Simulation summary

Compound & Space group & Functional & Bulk modulus [GPa] & experimental value \\
\hline
aluminum & - & PBEsol & 83 & bulk modulus 76 GPa (fcc, 298 K, from elastic constants) \\
RuNiSi4 & R-3m & MACE-MPA-0 (machine-learned potential) & 154 & - \\
In$_2$N$_3$Y & P$\bar{3}$m1, #164 & PET-MAD-S 1.6 (machine-learned potential) & 167 & - \\
HfN$_6$Zr$_5$ & P$\bar{6}$m2, #187 & PET-OMat-S (machine-learned potential) & 233 & - \\
rock-salt scandium arsenide & Fm$\bar{3}$m, #225 & LDA & 100 & - \\
Ba$_2$O$_6$RuSn & P4/mmm, #123 & MACE-MPA-0 (machine-learned potential) & 142 & - \\
MgCd2S3 & P63mc & PET-OMAD-S+D3(BJ) (machine-learned potential) & 63 & - \\
Fe$_3$Sn & Fm$\bar{3}$m, #225 & MACE-MPA-0 (machine-learned potential) & 161 & - \\